First-principles data

r2SCAN+rVV10 predicts that monoclinic RbTlSiS<sub>3</sub> (C2/m) has a silicon electric field gradient (V<sub>zz</sub>) of 2.69 ×10²¹ V/m² and a Si-site field-gradient asymmetry parameter of 0.97.
r2SCAN gives cubic ZrCo<sub>4</sub>Au (F-43m) a zirconium electric field gradient (V<sub>zz</sub>) of 0.00 ×10²¹ V/m², a cobalt electric field gradient (V<sub>zz</sub>) of -3.43 ×10²¹ V/m², a Co-site field-gradient asymmetry parameter of 0.00, a magnitude of the Co quadrupole coupling constant of 34.9 MHz, a Co NQR frequency ν<sub>NQR</sub> (highest line) of 7.47 MHz and a gold electric field gradient (V<sub>zz</sub>) of 0.00 ×10²¹ V/m².
r2SCAN+U+rVV10 gives monoclinic RbCoIrCl<sub>6</sub> (C2) a rubidium electric field gradient (V<sub>zz</sub>) of -4.64 ×10²¹ V/m², a Rb-site field-gradient asymmetry parameter of 0.01, a magnitude of the Rb quadrupole coupling constant of 15.0 MHz, a Rb NQR frequency ν<sub>NQR</sub> (highest line) of 7.50 MHz, a cobalt electric field gradient (V<sub>zz</sub>) of 8.69 ×10²¹ V/m² and a Co-site field-gradient asymmetry parameter of 0.06.
r2SCAN predicts that orthorhombic V<sub>5</sub>CoRu<sub>6</sub> (Cmmm) has a cobalt electric field gradient (V<sub>zz</sub>) of 0.83 ×10²¹ V/m², a Co-site field-gradient asymmetry parameter of 0.57, a magnitude of the Co quadrupole coupling constant of 8.46 MHz and a Co NQR frequency ν<sub>NQR</sub> (highest line) of 1.75 MHz.
r2SCAN+U predicts that triclinic CoV<sub>3</sub>O<sub>8</sub> (P1) has a cobalt electric field gradient (V<sub>zz</sub>) of -0.48 ×10²¹ V/m², a Co-site field-gradient asymmetry parameter of 0.36, a magnitude of the Co quadrupole coupling constant of 4.86 MHz and a Co NQR frequency ν<sub>NQR</sub> (highest line) of 1.03 MHz.
r2SCAN+rVV10 gives NbAgRb2Se4 (Fddd) a rubidium electric field gradient (V<sub>zz</sub>) of 1.33 ×10²¹ V/m², a Rb-site field-gradient asymmetry parameter of 0.09, a magnitude of the Rb quadrupole coupling constant of 4.29 MHz, a Rb NQR frequency ν<sub>NQR</sub> (highest line) of 2.15 MHz, a silver electric field gradient (V<sub>zz</sub>) of -4.50 ×10²¹ V/m² and an Ag-site field-gradient asymmetry parameter of 0.21.
r2SCAN+U gives Sr3NiIrO6 (R-3c) a strontium electric field gradient (V<sub>zz</sub>) of 3.93 ×10²¹ V/m², a Sr-site field-gradient asymmetry parameter of 0.57, a magnitude of the Sr quadrupole coupling constant of 29.0 MHz, a Sr NQR frequency ν<sub>NQR</sub> (highest line) of 4.69 MHz, a nickel electric field gradient (V<sub>zz</sub>) of 6.27 ×10²¹ V/m² and a Ni-site field-gradient asymmetry parameter of 0.55.
r2SCAN predicts that orthorhombic URuH<sub>5</sub> (Immm) has a ruthenium electric field gradient (V<sub>zz</sub>) of 17.5 ×10²¹ V/m², a Ru-site field-gradient asymmetry parameter of 0.16, a magnitude of the Ru quadrupole coupling constant of 195 MHz and a Ru NQR frequency ν<sub>NQR</sub> (highest line) of 58.2 MHz.
r2SCAN+rVV10 predicts that triclinic C<sub>12</sub>H<sub>10</sub>Cl<sub>2</sub>CuN<sub>2</sub>O<sub>5</sub> (P-1) has a copper electric field gradient (V<sub>zz</sub>) of -9.06 ×10²¹ V/m², a Cu-site field-gradient asymmetry parameter of 0.02, a magnitude of the Cu quadrupole coupling constant of 48.2 MHz and a Cu NQR frequency ν<sub>NQR</sub> (highest line) of 24.1 MHz.
r2SCAN+U gives cubic Cs<sub>2</sub>NaUBr<sub>6</sub> (Fm-3m) a cesium electric field gradient (V<sub>zz</sub>) of 0.00 ×10²¹ V/m², a sodium electric field gradient (V<sub>zz</sub>) of 0.00 ×10²¹ V/m², a uranium electric field gradient (V<sub>zz</sub>) of 0.00 ×10²¹ V/m², a bromine electric field gradient (V<sub>zz</sub>) of 6.24 ×10²¹ V/m², a Br-site field-gradient asymmetry parameter of 0.00 and a magnitude of the Br quadrupole coupling constant of 46.6 MHz.
r2SCAN gives Mg2Pt3Al (P-3m1) a magnesium electric field gradient (V<sub>zz</sub>) of -0.09 ×10²¹ V/m², a Mg-site field-gradient asymmetry parameter of 0.00, a magnitude of the Mg quadrupole coupling constant of 0.414 MHz, a Mg NQR frequency ν<sub>NQR</sub> (highest line) of 0.124 MHz, an aluminum electric field gradient (V<sub>zz</sub>) of 0.21 ×10²¹ V/m² and an Al-site field-gradient asymmetry parameter of 0.00.
r2SCAN+rVV10 predicts that monoclinic RbCuCl<sub>4</sub> (P2<sub>1</sub>/c) has a rubidium electric field gradient (V<sub>zz</sub>) of -2.28 ×10²¹ V/m², a Rb-site field-gradient asymmetry parameter of 0.98, a magnitude of the Rb quadrupole coupling constant of 7.36 MHz, a Rb NQR frequency ν<sub>NQR</sub> (highest line) of 4.23 MHz, a copper electric field gradient (V<sub>zz</sub>) of -12.5 ×10²¹ V/m² and a Cu-site field-gradient asymmetry parameter of 0.07.